* amorphous In84Si16 oxide: r²SCAN+rVV10 (remark: a learned potential made the glass) density 6.228 g/cm³, Young's modulus 104 GPa, mean coordination of the cations 5.34, mean bond length 2.098 Å, formation energy -1.99 eV/atom
* Fe–B–P glass (59 at.% Fe, 16 at.% B and 25 at.% P): r2SCAN (remark: a learned potential made the glass) density 6.424 g/cm³, mean coordination 10.7, mean bond length 2.429 Å, formation energy -0.0958 eV/atom
* Ga–As–Se glass (27 at.% Ga, 34 at.% As and 39 at.% Se): r²SCAN+rVV10 (remark: a learned potential made the glass) density 4.769 g/cm³, Young's modulus 34.5 GPa, mean coordination 3.15, mean bond length 2.458 Å, formation energy -0.317 eV/atom
* Ge–Sb–Te–Se glass (13 at.% Ge, 42 at.% Sb, 34 at.% Te and 11 at.% Se): r²SCAN+rVV10 (remark: a learned potential made the glass) density 5.763 g/cm³, Young's modulus 24.7 GPa, mean coordination 2.82, mean bond length 2.797 Å, formation energy 0.0150 eV/atom
* non-crystalline Co–Y–P (68 at.% Co, 16 at.% Y and 16 at.% P): r2SCAN (remark: a learned potential made the glass) density 7.057 g/cm³, mean coordination 11.6, mean bond length 2.655 Å, formation energy -0.279 eV/atom
* Hf-Sc-Zr-O-N glass (cation ratio Hf:Sc:Zr = 64:28:8, N/(N+O) = 0.22): r²SCAN+rVV10 (remark: a learned potential made the glass) density 7.963 g/cm³, Young's modulus 150 GPa, mean coordination of the cations 5.96, mean bond length 2.118 Å, formation energy -3.27 eV/atom
* In-Zn-O glass (cation ratio In:Zn = 50:50): r²SCAN+rVV10 (remark: a learned potential made the glass) density 6.392 g/cm³, Young's modulus 102 GPa, mean coordination of the cations 4.83, mean bond length 2.084 Å, formation energy -1.68 eV/atom
* In–Sb–Se glass (19 at.% In, 27 at.% Sb and 54 at.% Se): r²SCAN+rVV10 (remark: a learned potential made the glass) density 5.454 g/cm³, Young's modulus 25.0 GPa, mean coordination 3.12, mean bond length 2.699 Å, formation energy -0.323 eV/atom
* titanium hafnium bismuth oxide glass (Hf/(Ti+Hf+Bi) = 0.11, Bi/(Ti+Hf+Bi) = 0.08): r²SCAN+rVV10 (remark: a learned potential made the glass) density 5.106 g/cm³, Young's modulus 127 GPa, mean coordination of the cations 5.81, mean bond length 2.001 Å, formation energy -3.22 eV/atom
* LaMgOx glass (La:Mg = 57:43): r²SCAN+rVV10 (remark: a learned potential made the glass) density 5.385 g/cm³, Young's modulus 92.9 GPa, mean coordination of the cations 5.68, mean bond length 2.311 Å, formation energy -3.31 eV/atom
* (Ga0.93In0.07)2O3 glass: r²SCAN+rVV10 (remark: a learned potential made the glass) density 5.415 g/cm³, Young's modulus 122 GPa, mean coordination of the cations 4.72, mean bond length 1.914 Å, formation energy -1.99 eV/atom
* Sn-Ga-In-O glass (cation ratio Sn:Ga:In = 42:31:27): r²SCAN+rVV10 (remark: a learned potential made the glass) density 6.339 g/cm³, Young's modulus 127 GPa, mean coordination of the cations 5.52, mean bond length 2.049 Å, formation energy -1.83 eV/atom
* non-crystalline Fe–Co–B–P (40 at.% Fe, 20 at.% Co, 28 at.% B and 12 at.% P): r2SCAN (remark: a learned potential made the glass) density 6.954 g/cm³, mean coordination 11.2, mean bond length 2.364 Å, formation energy -0.0821 eV/atom
* non-crystalline Fe–B–P (83 at.% Fe, 7 at.% B and 10 at.% P): r2SCAN (remark: a learned potential made the glass) density 7.232 g/cm³, mean coordination 12.2, mean bond length 2.538 Å, formation energy -0.0142 eV/atom
* YSrHfOx glass (Y:Sr:Hf = 52:25:23): r²SCAN+rVV10 (remark: a learned potential made the glass) density 5.839 g/cm³, Young's modulus 90.6 GPa, mean coordination of the cations 6.09, mean bond length 2.310 Å, formation energy -3.63 eV/atom
* SiAlPOx glass (Si:Al:P = 54:34:12): r²SCAN+rVV10 (remark: a learned potential made the glass) density 2.410 g/cm³, Young's modulus 75.6 GPa, mean coordination of the cations 4.06, mean bond length 1.660 Å, formation energy -2.95 eV/atom